DFT results

* AlNaP3Sr2 [C2/m, #12], at 300 K: r2SCAN 3rd-order/2nd-order force ratio in percent for thermal displacements with classical statistics 19, 4ph percentage of the scattering rate of heat-carrying modes 11, percentage contribution of tunneling to thermal conductivity 24
* Sr4Al6O12(SO4) [I-43m]: r2SCAN ΔHf -3.12 eV atom⁻¹